[r2SCAN+rVV10] clean (010) face of beta-Ga₂O₃, etch step *OH + *OH → *O + H2O(g) (H2O forming from OH and a neighbouring OH; once the site has reacted with 2 HCl), computational cell spanning 1.37 nm² in the surface plane (remark: the saddle covers only a later part of the step; the surface is metastable, as it has a lower form; charges from the smooth valence density): partial charge (Bader) on the reacting hydrogen at the transition state = 0.69 e